Within r2SCAN meta-GGA, SrCaSn2O6 (space group Imm2) (remark: doubtful) is found to have a hole effective mass mh* harmonically averaged over directions of 1.895 m₀.
monoclinic HfO2 (biaxially strained by -1.2% in the (001) plane) was studied in DFT (PBEsol) (remark: doubtful), where its hole effective mass mh* harmonically averaged over directions equals 2.856 m₀.
MgGeO3 (space group R32) (+2.4% biaxial strain parallel to (0001), zero out-of-plane strain) was studied in DFT (PBEsol) (remark: doubtful), where its hole effective mass mh* harmonically averaged over directions equals 2.304 m₀ and its energy relative to the unstrained structure equals 14.13 meV/atom.
MgSrS2 (space group P4/mmm) (keeping the SrMgSe2 lattice) was studied in DFT (PBEsol), where its hole effective mass mh* harmonically averaged over directions equals 0.442 m₀.
InK2BO4 (space group F-43m) was studied in DFT (PBEsol) (remark: doubtful), where its hole effective mass mh* harmonically averaged over directions equals 3.575 m₀.
Li2TaNbS6 (space group R3) was studied in DFT (PBE), where its hole effective mass mh* harmonically averaged over directions equals 0.823 m₀.
Within r2SCAN meta-GGA, Zn2Mg3O5 (space group R-3m) is found to have a hole effective mass mh* harmonically averaged over directions of 1.230 m₀.
TiGeO4 (space group Pmmm) (uniaxially strained by -2% along [100]) was studied in WC, where its hole effective mass mh* harmonically averaged over directions equals 1.981 m₀.